Calculations on a neutral Ag_Mg center in tetragonal ZnAg5Mg [P4/mmm] (28-atom cell, from the pure elements) with DFT (r2SCAN) yield an E_form of 0.49 eV. With DFT (r2SCAN), we obtain for a neutral O_i center in orthorhombic CaSr2Ba3 [Cmmm] (24-atom cell, from the pure elements) an E_form of -5.43 eV. Calculations on a neutral Au vacancy (site 1 of 2) in Au4In10Bi [P-1] (30-atom cell, from the pure elements) with r²SCAN+SOC (remark: doubtful: it includes the strain energy of another functional's geometry) yield an E_form of 1.26 eV. Calculations on a neutral Al_Mg center (next to 4 Al, 9 Mg and 1 Sr) in monoclinic Al5Mg7Sr [Cm] (26-atom cell, from the pure elements) with hybrid DFT (HSE06) (remark: doubtful: it includes the strain energy of another functional's geometry) yield an E_form of 0.14 eV.